DFT results

## fluorinated rutile SnO2(110) surface with F coverage of 9.3 nm⁻², reaction SnH4* → Sn vacancy + SnH4(g) at a top Sn atom (originally bonded to 5 O and 1 F), 1.29 nm² slab cell
r2SCAN+rVV10 results
remark: not checked against measurements; a state may be metastable; sensitive to the slab's thickness; the last uptake includes an O atom's return to its site
energy change on desorption of the etch product: 1.05 eV

## N(CH3)2 adsorbed on Si-terminated Mo3Si(110) precovered with 11.8 Si per nm², 1.35 nm² cell
rev-vdW-DF2 results
remark: the surface itself rearranges
minimum bond length from adsorbed-species nitrogen to surface silicon: 1.72 Å
C-H bond length of the adsorbed species: 1.10 Å
C-N bond length of the adsorbed species: 1.46 Å